Computed values

According to SevenNet-0 (machine-learned potential), HgBe4S5 (space group I-4, No. 82) has a formation energy of -0.8 eV per atom.